With DFT (r2SCAN), we obtain for ZnZrPd2 (P6_3/mmc, #194) a single-crystal elastic constant C33 of 240.2 GPa, a single-crystal elastic constant C44 of 37.30 GPa, an isotropic Poisson ratio (VRH) of 0.366, a longitudinal sound speed in the polycrystalline material of 4.848 km/s, a polycrystalline shear wave velocity of 2.225 km/s and a θD from elastic constants of 290.7 K.
Calculations on KBe4As3 (P4/mmm, #123) with DFT (r2SCAN) yield a single-crystal elastic constant C33 of 76.53 GPa, a single-crystal elastic constant C44 of 22.17 GPa, an isotropic Poisson ratio (VRH) of 0.232, a longitudinal sound speed in the polycrystalline material of 5.095 km/s, a polycrystalline shear wave velocity of 3.010 km/s and a θD from elastic constants of 382.9 K.
Calculations on BaYSe2H (P4/mmm, #123) (in the BaYSe2F lattice) with DFT (r2SCAN) yield a single-crystal elastic constant C33 of 82.58 GPa, a single-crystal elastic constant C44 of 18.77 GPa, an isotropic Poisson ratio (VRH) of 0.240, a longitudinal sound speed in the polycrystalline material of 4.273 km/s, a polycrystalline shear wave velocity of 2.501 km/s and a θD from elastic constants of 274.6 K.
With DFT (PBEsol), we obtain for Li (I4/mmm) a single-crystal elastic constant C33 of 15.28 GPa, a single-crystal elastic constant C44 of 12.44 GPa, an isotropic Poisson ratio (VRH) of 0.334, a longitudinal sound speed in the polycrystalline material of 6.062 km/s, a polycrystalline shear wave velocity of 3.027 km/s and a θD from elastic constants of 372.2 K. In experiments on Li (Im-3m), the Debye temperature is 335 K (calorimetric). In experiments on Li (bcc, Im-3m), the Poisson's ratio is 0.36 and the longitudinal speed of sound is 6030 m/s (293 K). In experiments on Li (β (bcc, A2), Im-3m), the transverse speed of sound is 2820 m/s.